Computed values

## NO adsorbed on the θ-phase CuAl2 (101) surface, Al/Cu-terminated, surface cell area 1.41 nm²
rev-vdW-DF2 results
remark: at best metastable in rev-vdW-DF2
electron work function at a surface coverage of 0.7 nm⁻²: 4.62 eV
average net Bader charge on each adsorbate at 0.7 nm^-2: -2.48 e

## gas-phase addition Mo((CH3)3CN)2(N(CH3)2)2 + CH3OH -> Mo((CH3)3CNH)((CH3)3CN)(N(CH3)2)2(CH3O)
ωB97M-V//ωB97X-D3(BJ) results
remark: not checked against measurements
ΔrH(298 K): -25.7 kJ mol⁻¹
Gibbs free energy of reaction at 100 °C and 1 bar: 53.3 kJ mol⁻¹
Gibbs free energy of reaction at 200 °C and 1 bar: 73.1 kJ mol⁻¹
Gibbs free energy of reaction at 300 °C and 1 bar: 92.5 kJ mol⁻¹
Gibbs free energy of reaction at 400 °C and 1 bar: 111.5 kJ mol⁻¹

## ordered Hf0.5Zr0.5O2 (Pc), substitutional gold impurity at the hafnium site (AuHf), net magnetization 1 μB (q = -4), 0 μB (q = -5), metastable geometry for q = -4
hybrid DFT (HSE06) results
remark: one charge is never the lowest (negative U); it has rearranged away from the named sites; an unsure charge correction; the host also self-traps holes; such energies were too low in their lab check
vertical emission energy for radiative hole capture at charge state -5: 2.63 eV
vertical hole photoionization energy of the defect in charge state -4: 4.77 eV

## aqueous cleavage of the Ge-Ge bond of GeH2-Ge on an edge of a ten-atom cage cut from germanium and capped with H, as on a (100) face (a cluster model of germanium) by HF, reactants plus 3 explicit H2O, etchant conc. 1 M, direct non-adduct route
ωB97M-V/SMD//B3LYP-D4 results
remark: this method missed its lab check
electronic energy of the entrance-channel complex relative to the separated-reactant asymptote: -26.1 kJ mol⁻¹
electronic energy of the transition state relative to the separated reactants (Ge-F forms, Ge-Ge breaks and 4 H transfers): 119.9 kJ/mol
product complex (PC) electronic energy relative to infinitely separated reactants: -4.2 kJ mol⁻¹

## a-InZnO (In:Zn = 1:3), O atom (neighbours Zn at 1.90 Å (which has 4 O), Zn at 1.95 Å (4 O), Zn at 2.01 Å (4 O), In at 2.16 Å (5 O)), quenched sample no. 7, free of defects, convolved with a 1 eV broadening function, energies calibrated on the observed peak of ZnO
r2SCAN with a full core hole results
remark: not checked against measurements; a learned potential made the glass
oxygen K-edge photoabsorption cross section at peak 1 of 2: 1.07 Mb
maximum cross-section σ_max of O K-edge absorption peak 2 of 2: 0.50 Mb

## monoclinic zirconium oxide (P21/c), substitutional gallium impurity at the zirconium site (GaZr), charge +2, spin 3/2, about C1 symmetry, nucleus: O with 1 Ga at 1.92 Å and 3 Zr at 2.22 to 2.47 Å, 3.25 Å from the atom with the most spin
hybrid DFT (HSE06) results
remark: a lower, rearranged state exists
p-projected spin magnetization within the atom's PAW sphere: 0.044 electrons

## amorphous Ga-Zn oxide (Ga:Zn = 2:1), Ga atom (bonded to 4 O; 2.52 Å from the defect) at an O vacancy (charge +2; the missing O was bonded to 2 Ga and 1 Zn; nearest metals Ga at 2.3 Å, Ga at 2.5 Å, Ga at 2.6 Å, Zn at 3.1 Å and Ga at 3.4 Å)
LAK on r2SCAN geometries results
remark: such values missed their lab check; a learned potential made the glass
⁷¹Ga quadrupolar coupling constant C_Q: -11.3 MHz

## zinc-blende gallium(III) phosphide (F-43m), substitutional platinum impurity at the gallium site (PtGa), net magnetization 2 μB (q = +1), 3 μB (q = 0)
HSE06 + one-dimensional multiphonon theory results
remark: the spin is unsure; from an extrapolated curve; such values missed their lab check badly, and real capture can be far faster
direct multiphonon-emission cross section for valence-band hole capture at 300 K, q = 0: 6.6e-15 cm²
direct multiphonon-emission cross section for valence-band hole capture at 150 K, q = 0: 3.8e-15 cm²
direct multiphonon-emission cross section for valence-band hole capture at 450 K, q = 0: 8.9e-15 cm²
direct multiphonon rate coefficient for hole capture at T = 300 K into the defect with initial charge q = 0: 9.5e-08 cm³/s
local Arrhenius activation energy of the cross-section for capturing a hole at charge 0, near 300 K: 0.02 eV

## β-gallia (C2/m), beryllium–calcium defect pair (BeGa–CaGa), net charge 0, at one Ga lattice position having 4 O atoms 1.84 to 1.87 Å away and another having 6 O atoms 1.94 to 2.08 Å away
DFT (r2SCAN) results
Bader charge on a single O atom at 1.3 Å from the defect centre: -0.78 e
Bader charge on a single O atom at 1.8 Å from the defect centre: -1.44 e
Bader charge on a single O atom at 2.4 Å from the defect centre: -0.79 e
Bader charge on a single Ga atom at 2.6 Å from the defect centre: 1.89 e
mean QTAIM charge q(O) of 2 atoms 2.6 Å from the centre of the defect: -1.33 e
Bader charge on a single O atom at 2.8 Å from the defect centre: -1.45 e

## a Si dangling bond (backed by two N and one O) with added F near the interface of Si2N2O on Si(001), 3.5 Å into the amorphous Si2N2O from interface 1
hybrid DFT (HSE06) results
remark: one site in one model; the site was built around H, so may be tight; a lower structure may be missing; not checked against measurements
energy gained by binding F, relative to interstitial F 3.3 Å into a-Si2N2O, for EF at the Si valence-band edge: 4.36 eV
binding energy of F relative to an interstitial F 3.3 Å into the amorphous Si2N2O, EF at midgap of Si (positive = bound): 3.80 eV
F binding energy (positive if bound) relative to interstitial F 3.3 Å into amorphous Si2N2O, Fermi level at the CBM of Si: 3.23 eV

## orthorhombic ordered Mg0.5Zn0.5O (Pmc21), substitutional zirconium impurity at the magnesium site (ZrMg), ordered alloy
DFT (r2SCAN) results
net atomic charge of Zr from Bader analysis, defect charge state +2: 2.55 e

## SiH2I2 adsorbed on Co/Si-terminated CoSi(100) precovered with 13.7 Si per nm², 1.17 nm² cell
rev-vdW-DF2 results
remark: this method missed its lab check on clean surfaces
energy of adsorption (negative = exothermic): -0.62 eV

## a-InZnO (In:Zn = 5:1), O atom (bonded to 3 In; 3.46 Å from the defect) at an O vacancy holding two H (charge 0; as two H on metals; the missing O was bonded to 3 In; nearest metals In at 2.0 Å, In at 2.1 Å, In at 2.2 Å, In at 3.3 Å and Zn at 3.3 Å)
DFT (r2SCAN) results
remark: not checked against measurements; a learned potential made the glass; with the core hole its sign may differ
O 1s BE shift (initial state only) vs. mean O BE of the defect-free film: 0.02 eV
initial-state O 1s core-level binding energy shift relative to the same atom in the defect-free structure: 0.08 eV

## hexagonal La2O3(0001) hydroxylated to 10.0 OH groups/nm², N atom (in C6H19N3OTa; bonded to 2 C and Ta) of the adsorbed product of the step O-Ta(NMe2)4* + H2O → O-Ta(NMe2)3(OH)* + HNMe2 (earlier: Ta(NMe2)5 binds at O-H and loses NMe2 as HNMe2), at a coverage of 0.83/nm²
r2SCAN on r2SCAN+rVV10 geometries results
remark: one of several forms of this termination; the surface is metastable, as it has a lower form; the product may have lower forms; a little less sure, as it converged slowly
Bader charge of N with the core hole (hole charge included): -1.19 e
adsorbate's uptake of Bader electrons in response to core ionisation (overstates the charge transfer): 0.21

## CuAu-type In0.5Ga0.5As, silicon–vacancy defect pair (SiGa–VAs), In and Ga in alternate (001) planes (the real alloy is mostly random), charge 0, Cs symmetry, local vibrational mode: the 3rd highest of 3
DFT (r2SCAN) results
remark: may lie within the host's longitudinal optical band
harmonic frequency ω: 281 1/cm
harmonic vibrational frequency (64-site supercell, single k-point): 278 1/cm
harmonic LVM frequency ω with ³⁰Si instead of ²⁸Si as the defect Si atom: 276 1/cm

## amorphous In-Ga oxide (In:Ga = 2:1), O atom (bonded to 2 In and 1 Ga at 1.83 to 2.26 Å), defect-free, quenched sample 7
r2SCAN with semicore states results
remark: such values missed their lab check; a learned potential made the glass
nuclear quadrupole coupling constant C_Q of ¹⁷O: 4.05 MHz

## MgZn3Se4 (P-43m), Ta on Mg's site, an ordered alloy
DD-RSH-CAM results
maximum stable charge state: 3 e
minimum stable charge state: 0.00 e

## ZrSiO4 in non-crystalline form, reaction Si-O + NH3 → Si-NH2 + H-O of one molecule with one Si-O bond, attack on Si with 4 O ligands, at one bond of length 1.64 Å selected for a low TS, leaving O attached to 1 Si and 2 Zr at 100° and 137° relative to the bond
PBE0-D3(BJ) on r2SCAN+rVV10 geometries results
remark: the same calculation in r2SCAN+rVV10 missed its lab check on reaction energies; a learned potential made the glass; other bonds change too; the search is unsure in glasses with a metal
ΔEr with respect to the isolated gas molecule and the empty glass host (exothermic if < 0): -0.15 eV

## reactant complex of the gas-phase protolysis Ni(tmeda)Cl2 + HN(CH3)2 → Ni(N(CH3)2)(tmeda)Cl + HCl, triplet; tmeda: tetramethylethylenediamine
PW6B95-D3(BJ)//ωB97X-D3(BJ) (ωB97X-V for some structures) results
remark: not checked against measurements
H_rel (298 K, separated reactants as zero): -76.1 kJ mol⁻¹

## gaseous GaEt2Cl, name: chlorodiethylgallium
G0W0@ωB97X-D3(BJ)//ωB97X-D3(BJ) results
binding energy of occupied level 1 counted down from the HOMO, degenerate levels counted once: 9.7 eV

## amorphous InGaZnO_x (In/Ga/Zn molar ratio 1/3/6), O atom (bonded to 1 Ga and 2 Zn; to 1 Ga and 3 Zn without the defect; 3.00 Å from the defect) at interstitial H (charge -1; as a hydroxyl; nearest metals Zn at 2.2 Å, Zn at 2.4 Å, Ga at 2.4 Å, Zn at 2.7 Å and Zn at 2.8 Å)
HSE06 on r2SCAN geometries results
remark: such values missed their lab check; a learned potential made the glass; metals trap two of the electrons, and in HSE06 such forms are almost never as stable as charge +1; includes a lasting rearrangement of the glass
nuclear quadrupole coupling constant C_Q of ¹⁷O: 4.60 MHz

## reaction Al(CH3CH(CH2)CH3)I2* → Al(CH3CH(CH2)CH3)I* + I* on Al-terminated D023-ZrAl3(110)
optB88-vdW//rev-vdW-DF2 results
remark: the same calculation in rev-vdW-DF2 missed its lab check; no saddle was found on the path; a reactant or product has no intact minimum
E_max of the proposed path vs. gas-phase reactant: -2.29 eV

## a-GaZnO (Ga:Zn = 5:1), 60 Ga atoms, quenched sample no. 6, free of defects
r2SCAN with semicore states results
remark: such values missed their lab check; a learned potential made the glass
mean absolute C_Q(⁷¹Ga) (all sites): 17.0 MHz
mean absolute ⁷¹Ga C_Q of the 43 GaO4 sites: 18.0 MHz
mean absolute ⁷¹Ga C_Q of the 14 GaO5 sites: 13.3 MHz
mean absolute ⁷¹Ga C_Q of the 3 GaO6 sites: 20.6 MHz

## 2nd intermediate in Zr-O cleavage with HF2⁻(aq) as the etching species and the Zr(OH)3-OZr(OH)3 cluster standing in for ZrO2, 2 further explicit waters, etchant at 1 mol/L, a path on which the metal first binds the new group; at this point: with the bond whole and a new group other than water on the metal
ωB97M-V/SMD//B3LYP-D4 results
Wiberg index of the scissile Zr–O bond to the leaving group: 0.97
central Zr atomic charge (IAO): 1.74 e
IAO partial charge of the leaving oxygen atom: -0.85 e